First-principles data

crystal; case; functional; remark; segregation energy from a substitutional site in bulk CuAl2 (negative if bound) [eV]
Zn substitutional for Cu at the θ-CuAl2 (211) twin boundary; solute at the most compressed Cu site of the GB, 1 atom per 0.74 nm²; r2SCAN; not checked against measurements; 0.03